Relaxed structures from a DFT study of NH2NH adsorbed on Ru(10-15) precovered with 1.8 (EtCp) per nm²

They can include metastable forms and reference structures, such as a clean host or a free molecule. Learned potentials proposed many of the starting structures, and made any amorphous part.

A slab (C21H30N2Ru100), relaxed in rev-vdW-DF2 with the first 50 atoms held:
153
Lattice="14.2115 0 0 -6.4626 11.9131 0 0 0 25" pbc="T T F"
Ru 7.378 0.919 6
Ru 6.086 3.301 6
Ru 4.793 5.684 6
Ru 3.501 8.067 6
Ru 2.208 10.449 6
Ru 0.273 0.148 6.134
Ru -1.02 2.53 6.134
Ru -2.312 4.913 6.134
Ru -3.605 7.296 6.134
Ru -4.897 9.678 6.134
Ru 4.793 1.058 6.803
Ru 3.501 3.441 6.803
Ru 2.208 5.824 6.803
Ru 0.916 8.206 6.803
Ru -0.377 10.589 6.803
Ru 11.899 0.287 6.937
Ru 10.607 2.67 6.937
Ru 9.314 5.053 6.937
Ru 8.022 7.435 6.937
Ru 6.729 9.818 6.937
Ru 2.208 1.198 7.607
Ru 0.916 3.581 7.607
Ru -0.377 5.963 7.607
Ru -1.669 8.346 7.607
Ru -2.962 10.729 7.607
Ru 9.314 0.427 7.741
Ru 8.022 2.81 7.741
Ru 6.729 5.192 7.741
Ru 5.437 7.575 7.741
Ru 4.144 9.957 7.741
Ru -0.377 1.338 8.411
Ru -1.669 3.72 8.411
Ru -2.962 6.103 8.411
Ru -4.254 8.485 8.411
Ru -5.547 10.868 8.411
Ru 6.729 0.567 8.544
Ru 5.437 2.949 8.544
Ru 4.144 5.332 8.544
Ru 2.852 7.714 8.544
Ru 1.559 10.097 8.544
Ru 11.25 1.477 9.214
Ru 9.957 3.86 9.214
Ru 8.665 6.242 9.214
Ru 7.372 8.625 9.214
Ru 6.08 11.008 9.214
Ru 4.144 0.706 9.348
Ru 2.852 3.089 9.348
Ru 1.559 5.471 9.348
Ru 0.267 7.854 9.348
Ru -1.026 10.237 9.348
Ru 8.666 1.614 10.027
Ru 7.375 4.003 10.014
Ru 6.091 6.386 10.011
Ru 4.798 8.764 10
Ru 3.5 11.155 10.009
Ru 1.565 0.854 10.114
Ru 0.281 3.237 10.128
Ru -1.013 5.614 10.116
Ru -2.312 8.003 10.13
Ru -3.608 10.373 10.128
Ru 6.079 1.761 10.778
Ru 4.803 4.142 10.777
Ru 3.503 6.526 10.78
Ru 2.198 8.9 10.791
Ru 0.917 11.29 10.784
Ru 10.609 5.746 10.932
Ru 8.013 10.514 10.937
Ru 13.18 0.969 10.957
Ru 11.879 3.363 10.95
Ru 9.298 8.12 10.967
Ru 3.469 1.879 11.634
Ru 2.179 4.273 11.629
Ru -0.401 9.031 11.638
Ru -1.722 11.398 11.604
Ru 10.6 1.122 11.706
Ru 9.291 3.502 11.712
Ru 8 5.876 11.718
Ru 0.882 6.657 11.651
Ru 6.705 8.259 11.71
Ru 5.409 10.645 11.715
Ru 0.875 2.045 12.325
Ru -0.407 4.39 12.33
Ru -1.666 6.811 12.306
Ru -3.003 9.173 12.344
Ru -4.265 11.576 12.309
Ru 6.71 3.639 12.451
Ru 5.38 6.023 12.529
Ru 4.09 8.439 12.452
Ru 2.826 10.742 12.456
Ru 8.006 1.259 12.595
Ru 12.602 2.212 13.091
Ru 11.292 4.604 13.137
Ru 8.687 9.41 13.134
Ru 5.403 1.39 13.226
Ru 4.127 3.78 13.218
Ru 2.919 6.208 13.235
Ru 10.006 6.919 13.157
Ru 1.617 8.571 13.224
Ru 0.273 10.915 13.246
Ru 7.425 11.744 13.171
N 4.618 6.085 14.513
H 10.502 1.48 14.702
C 8.465 0.777 14.803
C 7.685 1.982 14.782
H 8.11 2.977 14.912
H -0.65 7.182 14.897
H 5.583 10.161 14.943
H 3.876 11.653 14.888
H 2.658 0.822 15.025
C 9.441 5.767 15.05
C 6.637 10.43 14.995
C 6.287 1.673 15.127
H 0.833 2.582 15.057
C 10.286 4.568 15.071
N 4.689 4.754 15.096
H 8.353 5.747 15.127
H -2.073 9.232 15.137
C 7.725 9.454 15.065
C 1.078 11.573 15.118
C 9.912 0.703 15.226
H 4.88 6.811 15.192
C -5.268 10.22 15.196
C 6.207 0.222 15.253
H 9.92 3.567 15.287
C -2.572 5.008 15.311
C -5.633 11.644 15.286
C 7.147 11.729 15.325
H 5.641 4.547 15.426
C -2.582 6.442 15.432
C 10.275 6.899 15.36
H 7.573 8.417 15.373
H -4.32 9.87 15.606
H 13.026 0.674 15.657
C 1.821 0.763 15.749
H 5.679 2.336 15.749
H -1.741 4.389 15.65
C -1.372 7.264 15.74
H 9.935 7.862 15.729
H 1.422 10.709 15.693
H -1.083 11.628 15.749
H 4.021 4.654 15.872
C 1.255 2.158 15.987
C -1.642 8.736 16.026
H 2.047 2.844 16.327
H -0.703 9.255 16.268
H -0.852 6.793 16.595
H 2.268 0.382 16.69
C 10.062 0.842 16.748
H 0.463 2.152 16.752
H -2.333 8.866 16.875
H 11.117 0.758 17.05
H 9.685 1.817 17.094
H 9.499 0.058 17.276

A slab (C21H30N2Ru100), relaxed in rev-vdW-DF2 with the first 50 atoms held:
153
Lattice="14.2115 0 0 -6.4626 11.9131 0 0 0 25" pbc="T T F"
Ru 7.378 0.919 6
Ru 6.086 3.301 6
Ru 4.793 5.684 6
Ru 3.501 8.067 6
Ru 2.208 10.449 6
Ru 0.273 0.148 6.134
Ru -1.02 2.53 6.134
Ru -2.312 4.913 6.134
Ru -3.605 7.296 6.134
Ru -4.897 9.678 6.134
Ru 4.793 1.058 6.803
Ru 3.501 3.441 6.803
Ru 2.208 5.824 6.803
Ru 0.916 8.206 6.803
Ru -0.377 10.589 6.803
Ru 11.899 0.287 6.937
Ru 10.607 2.67 6.937
Ru 9.314 5.053 6.937
Ru 8.022 7.435 6.937
Ru 6.729 9.818 6.937
Ru 2.208 1.198 7.607
Ru 0.916 3.581 7.607
Ru -0.377 5.963 7.607
Ru -1.669 8.346 7.607
Ru -2.962 10.729 7.607
Ru 9.314 0.427 7.741
Ru 8.022 2.81 7.741
Ru 6.729 5.192 7.741
Ru 5.437 7.575 7.741
Ru 4.144 9.957 7.741
Ru -0.377 1.338 8.411
Ru -1.669 3.72 8.411
Ru -2.962 6.103 8.411
Ru -4.254 8.485 8.411
Ru -5.547 10.868 8.411
Ru 6.729 0.567 8.544
Ru 5.437 2.949 8.544
Ru 4.144 5.332 8.544
Ru 2.852 7.714 8.544
Ru 1.559 10.097 8.544
Ru 11.25 1.477 9.214
Ru 9.957 3.86 9.214
Ru 8.665 6.242 9.214
Ru 7.372 8.625 9.214
Ru 6.08 11.008 9.214
Ru 4.144 0.706 9.348
Ru 2.852 3.089 9.348
Ru 1.559 5.471 9.348
Ru 0.267 7.854 9.348
Ru -1.026 10.237 9.348
Ru 8.668 1.625 10.007
Ru 7.374 4 10.031
Ru 6.089 6.383 10.015
Ru 4.791 8.766 10.016
Ru 3.501 11.149 10.004
Ru 1.562 0.846 10.117
Ru 0.274 3.237 10.126
Ru -1.016 5.608 10.123
Ru -2.308 8.003 10.113
Ru -3.605 10.38 10.124
Ru 6.09 1.764 10.783
Ru 4.791 4.14 10.779
Ru 3.496 6.523 10.792
Ru 2.2 8.913 10.772
Ru 0.914 11.294 10.783
Ru 13.194 0.985 10.932
Ru 11.885 3.343 10.946
Ru 10.581 5.741 10.912
Ru 9.284 8.129 10.921
Ru 8 10.512 10.951
Ru 3.443 1.865 11.614
Ru 2.172 4.271 11.643
Ru 0.861 6.634 11.612
Ru -0.4 9.032 11.643
Ru -1.705 11.401 11.64
Ru 10.588 1.114 11.716
Ru 9.307 3.501 11.711
Ru 8.001 5.887 11.744
Ru 6.716 8.264 11.723
Ru 5.423 10.649 11.699
Ru 0.906 2.05 12.312
Ru -0.414 4.394 12.328
Ru -1.702 6.796 12.339
Ru -3.017 9.189 12.32
Ru -4.293 11.523 12.342
Ru 8.007 1.219 12.45
Ru 5.41 6.011 12.453
Ru 4.128 8.421 12.548
Ru 2.806 10.813 12.453
Ru 6.72 3.629 12.6
Ru 11.242 4.63 13.114
Ru 9.964 6.923 13.117
Ru 8.727 9.302 13.089
Ru 7.411 11.756 13.136
Ru 5.457 1.359 13.246
Ru 12.572 2.175 13.162
Ru 4.118 3.749 13.226
Ru 2.848 6.191 13.25
Ru 1.549 8.584 13.236
Ru 0.296 10.948 13.201
N -1.766 6.83 14.537
N -3.024 6.108 14.648
H 9.18 4.029 14.711
C 4.568 8.071 14.718
C 3.812 9.286 14.696
H 9.201 2.273 14.804
C 7.233 3.13 14.801
C 6.363 4.271 14.819
H 4.253 10.281 14.78
H -1.838 7.787 14.912
H 5.65 8.03 14.854
H 1.81 2.643 14.955
H 0.282 4.599 14.968
H 6.727 5.291 14.966
H -0.987 6.322 14.978
H 10.907 0.8 15.099
C 11.99 0.916 15.056
C 6.401 1.939 15.105
C 3.656 6.969 15.086
C 2.422 9.021 15.126
C 6.473 11.713 15.096
C 8.687 3.168 15.2
C 4.994 3.844 15.155
C 2.33 7.566 15.243
C 0.035 0.373 15.281
C 5.038 2.387 15.269
H 6.201 10.689 15.35
C -0.112 1.808 15.391
C 12.704 2.128 15.358
H -0.33 9.811 15.431
H 6.821 1.075 15.626
H 10.906 5.993 15.631
H -5.537 11.758 15.62
C 1.024 2.72 15.737
H 12.266 3.063 15.704
H 3.995 6.166 15.74
H 1.874 11.011 15.665
H 4.256 1.808 15.762
H 4.349 4.427 15.814
H 1.534 7.073 15.803
C 0.654 4.185 15.925
C 1.749 9.99 16.077
H 1.538 4.77 16.218
C 0.27 9.729 16.359
H 1.495 2.328 16.659
C 8.864 3.249 16.722
H -0.12 4.316 16.699
H 0.109 8.719 16.772
H 9.933 3.251 16.989
H 2.308 9.975 17.035
H 8.406 4.166 17.124
H -0.128 10.453 17.084
H 8.396 2.391 17.229

A slab (C21H30N2Ru100), relaxed in rev-vdW-DF2 with the first 50 atoms held:
153
Lattice="14.2115 0 0 -6.4626 11.9131 0 0 0 25" pbc="T T F"
Ru 7.378 0.919 6
Ru 6.086 3.301 6
Ru 4.793 5.684 6
Ru 3.501 8.067 6
Ru 2.208 10.449 6
Ru 0.273 0.148 6.134
Ru -1.02 2.53 6.134
Ru -2.312 4.913 6.134
Ru -3.605 7.296 6.134
Ru -4.897 9.678 6.134
Ru 4.793 1.058 6.803
Ru 3.501 3.441 6.803
Ru 2.208 5.824 6.803
Ru 0.916 8.206 6.803
Ru -0.377 10.589 6.803
Ru 11.899 0.287 6.937
Ru 10.607 2.67 6.937
Ru 9.314 5.053 6.937
Ru 8.022 7.435 6.937
Ru 6.729 9.818 6.937
Ru 2.208 1.198 7.607
Ru 0.916 3.581 7.607
Ru -0.377 5.963 7.607
Ru -1.669 8.346 7.607
Ru -2.962 10.729 7.607
Ru 9.314 0.427 7.741
Ru 8.022 2.81 7.741
Ru 6.729 5.192 7.741
Ru 5.437 7.575 7.741
Ru 4.144 9.957 7.741
Ru -0.377 1.338 8.411
Ru -1.669 3.72 8.411
Ru -2.962 6.103 8.411
Ru -4.254 8.485 8.411
Ru -5.547 10.868 8.411
Ru 6.729 0.567 8.544
Ru 5.437 2.949 8.544
Ru 4.144 5.332 8.544
Ru 2.852 7.714 8.544
Ru 1.559 10.097 8.544
Ru 11.25 1.477 9.214
Ru 9.957 3.86 9.214
Ru 8.665 6.242 9.214
Ru 7.372 8.625 9.214
Ru 6.08 11.008 9.214
Ru 4.144 0.706 9.348
Ru 2.852 3.089 9.348
Ru 1.559 5.471 9.348
Ru 0.267 7.854 9.348
Ru -1.026 10.237 9.348
Ru 8.665 1.617 10.03
Ru 7.377 4 10.02
Ru 6.087 6.39 10.021
Ru 4.794 8.768 10.013
Ru 3.499 11.154 10.01
Ru 1.572 0.854 10.114
Ru 0.278 3.232 10.129
Ru -1.014 5.613 10.121
Ru -2.313 8.002 10.126
Ru -3.605 10.37 10.118
Ru 6.075 1.762 10.773
Ru 4.787 4.141 10.777
Ru 3.497 6.526 10.77
Ru 2.202 8.899 10.786
Ru 0.915 11.292 10.782
Ru 13.18 0.969 10.943
Ru 11.88 3.365 10.947
Ru 10.614 5.749 10.932
Ru 8.011 10.513 10.938
Ru 9.3 8.129 10.97
Ru 3.464 1.896 11.646
Ru 2.179 4.277 11.621
Ru -0.402 9.03 11.64
Ru -1.725 11.398 11.61
Ru 10.603 1.125 11.705
Ru 9.294 3.504 11.711
Ru 8.001 5.88 11.717
Ru 0.893 6.65 11.654
Ru 6.714 8.272 11.713
Ru 5.413 10.65 11.722
Ru 0.872 2.006 12.337
Ru -0.402 4.388 12.336
Ru -1.665 6.813 12.313
Ru -3.002 9.179 12.348
Ru -4.283 11.559 12.327
Ru 6.664 3.651 12.464
Ru 5.409 6.02 12.453
Ru 4.082 8.395 12.474
Ru 2.829 10.741 12.456
Ru 8.012 1.255 12.585
Ru 12.597 2.195 13.098
Ru 11.288 4.606 13.14
Ru 8.707 9.424 13.13
Ru 7.43 11.726 13.122
Ru 5.416 1.391 13.226
Ru 10.002 6.921 13.153
Ru 1.61 8.579 13.218
Ru 0.279 10.918 13.243
Ru 4.136 3.829 13.285
Ru 2.899 6.212 13.303
H 10.525 1.508 14.665
C 8.497 0.786 14.79
C 7.709 1.984 14.767
H 0.419 4.119 14.802
H 5.891 10.372 14.796
H 8.123 2.985 14.888
H -0.726 7.286 14.896
N 7.719 9.414 14.865
N 6.892 10.602 14.902
H 3.916 11.679 14.854
C 9.373 5.832 15.045
H 7.111 8.596 15.004
C 6.317 1.671 15.121
C 10.23 4.641 15.065
H 8.286 5.8 15.121
H -2.186 9.326 15.143
C 1.115 11.577 15.109
C 9.947 0.726 15.199
C 6.244 0.222 15.253
H 9.873 3.638 15.292
C 4.662 4.721 15.263
C -2.633 5.09 15.296
C 4.104 6.081 15.255
C -2.66 6.532 15.413
H 4.7 6.974 15.439
C 10.194 6.972 15.362
H 1.359 1.922 15.517
C 3.557 3.817 15.476
H 5.702 4.52 15.522
C 2.691 5.978 15.502
C 2.352 4.582 15.559
H 5.723 2.34 15.745
H -1.812 4.482 15.673
C -1.457 7.362 15.731
H 9.839 7.953 15.674
H 1.465 10.712 15.68
H 3.621 2.766 15.754
C 0.976 4.05 15.769
H 7.046 11.109 15.782
H -1.043 11.626 15.752
H 2.041 6.775 15.863
C -1.743 8.829 16.024
C 0.909 2.606 16.255
H -0.808 9.354 16.269
H -0.141 2.295 16.383
H 0.441 4.724 16.462
H -0.946 6.891 16.593
C 10.127 0.871 16.716
H -2.436 8.947 16.871
H 11.195 0.832 16.986
H 9.727 1.833 17.071
H 1.427 2.477 17.218
H 9.607 0.07 17.262

A slab (C21H30N2Ru100), relaxed in rev-vdW-DF2 with the first 50 atoms held:
153
Lattice="14.2115 0 0 -6.4626 11.9131 0 0 0 25" pbc="T T F"
Ru 7.378 0.919 6
Ru 6.086 3.301 6
Ru 4.793 5.684 6
Ru 3.501 8.067 6
Ru 2.208 10.449 6
Ru 0.273 0.148 6.134
Ru -1.02 2.53 6.134
Ru -2.312 4.913 6.134
Ru -3.605 7.296 6.134
Ru -4.897 9.678 6.134
Ru 4.793 1.058 6.803
Ru 3.501 3.441 6.803
Ru 2.208 5.824 6.803
Ru 0.916 8.206 6.803
Ru -0.377 10.589 6.803
Ru 11.899 0.287 6.937
Ru 10.607 2.67 6.937
Ru 9.314 5.053 6.937
Ru 8.022 7.435 6.937
Ru 6.729 9.818 6.937
Ru 2.208 1.198 7.607
Ru 0.916 3.581 7.607
Ru -0.377 5.963 7.607
Ru -1.669 8.346 7.607
Ru -2.962 10.729 7.607
Ru 9.314 0.427 7.741
Ru 8.022 2.81 7.741
Ru 6.729 5.192 7.741
Ru 5.437 7.575 7.741
Ru 4.144 9.957 7.741
Ru -0.377 1.338 8.411
Ru -1.669 3.72 8.411
Ru -2.962 6.103 8.411
Ru -4.254 8.485 8.411
Ru -5.547 10.868 8.411
Ru 6.729 0.567 8.544
Ru 5.437 2.949 8.544
Ru 4.144 5.332 8.544
Ru 2.852 7.714 8.544
Ru 1.559 10.097 8.544
Ru 11.25 1.477 9.214
Ru 9.957 3.86 9.214
Ru 8.665 6.242 9.214
Ru 7.372 8.625 9.214
Ru 6.08 11.008 9.214
Ru 4.144 0.706 9.348
Ru 2.852 3.089 9.348
Ru 1.559 5.471 9.348
Ru 0.267 7.854 9.348
Ru -1.026 10.237 9.348
Ru 8.666 1.614 10.027
Ru 7.375 4.003 10.014
Ru 6.092 6.386 10.011
Ru 4.798 8.764 10
Ru 3.5 11.155 10.009
Ru 1.565 0.854 10.114
Ru 0.281 3.237 10.127
Ru -1.013 5.614 10.116
Ru -2.312 8.003 10.129
Ru -3.608 10.373 10.128
Ru 6.08 1.761 10.777
Ru 4.803 4.142 10.777
Ru 3.503 6.526 10.78
Ru 2.199 8.9 10.791
Ru 0.917 11.29 10.785
Ru 10.609 5.747 10.932
Ru 8.013 10.514 10.938
Ru 13.18 0.969 10.958
Ru 11.879 3.363 10.951
Ru 9.298 8.12 10.967
Ru 3.47 1.879 11.633
Ru 2.179 4.273 11.629
Ru -0.401 9.03 11.639
Ru -1.722 11.397 11.604
Ru 10.6 1.122 11.706
Ru 9.291 3.502 11.712
Ru 7.999 5.875 11.719
Ru 0.883 6.656 11.651
Ru 6.706 8.259 11.709
Ru 5.41 10.645 11.715
Ru 0.875 2.044 12.325
Ru -0.406 4.389 12.33
Ru -1.665 6.81 12.306
Ru -3.002 9.172 12.343
Ru -4.264 11.576 12.309
Ru 6.71 3.638 12.451
Ru 5.381 6.022 12.529
Ru 4.091 8.439 12.452
Ru 2.827 10.742 12.456
Ru 8.005 1.258 12.595
Ru 12.604 2.212 13.092
Ru 11.291 4.602 13.137
Ru 8.69 9.409 13.134
Ru 5.402 1.386 13.226
Ru 4.127 3.778 13.218
Ru 2.92 6.207 13.236
Ru 10.008 6.918 13.156
Ru 1.618 8.57 13.224
Ru 0.275 10.913 13.247
Ru 7.428 11.744 13.172
N 4.62 6.083 14.514
H 10.496 1.51 14.698
C 8.467 0.785 14.802
C 7.67 1.98 14.784
H 8.082 2.981 14.914
H -0.616 7.114 14.888
H 5.597 10.146 14.949
H 3.889 11.682 14.895
H 2.662 0.827 15.028
C 6.649 10.42 15.001
C 6.277 1.654 15.132
H 0.833 2.581 15.057
C 10.265 4.575 15.066
N 4.691 4.751 15.095
H 8.36 5.799 15.14
C 9.447 5.795 15.05
C 7.742 9.448 15.07
C 1.093 11.57 15.117
C 9.914 0.729 15.227
H 4.882 6.808 15.192
H -1.997 9.189 15.154
C -5.254 10.22 15.194
C 6.217 0.201 15.256
H 9.874 3.582 15.272
C -2.585 4.979 15.317
C -5.625 11.642 15.285
C 7.155 11.721 15.326
H 5.644 4.543 15.425
C -2.557 6.411 15.437
C 10.313 6.904 15.357
H 7.596 8.411 15.381
H -4.302 9.874 15.6
H 13.03 0.663 15.661
H -1.771 4.338 15.658
C -1.328 7.206 15.739
H -4.212 7.877 15.724
H 1.45 10.707 15.686
C 1.825 0.765 15.75
H 5.662 2.309 15.755
H -1.067 11.595 15.752
H 4.024 4.651 15.872
C 1.254 2.158 15.987
C -1.566 8.681 16.035
H 2.042 2.846 16.331
H -0.614 9.182 16.267
H -0.808 6.718 16.584
H 2.271 0.385 16.691
C 10.062 0.88 16.748
H 0.459 2.148 16.75
H -2.243 8.821 16.893
H 11.118 0.813 17.05
H 9.672 1.852 17.088
H 9.509 0.092 17.281
